r2SCAN+D3(BJ) run on C2H9N4Te4P [No. 9], 2.5 GPa finished: direction-averaged hole mass m_h (harmonic mean) = 0.927 m_0
TPSS run on CdHg4Se2Te3 [C2/m] finished: density of states within about 0.2 eV of the Fermi energy = 0.441 states/eV per atom
vdW-DF2 run on PtCu5 [P2/m] (remark: without LO-TO splitting) finished: highest-frequency Γ mode without LO–TO splitting = 208 cm⁻¹
r2SCAN meta-GGA run on MgAs2 [No. 64], constrained to the MgP2 lattice finished: computed lowest direct band-gap energy E_dir = 0.472 eV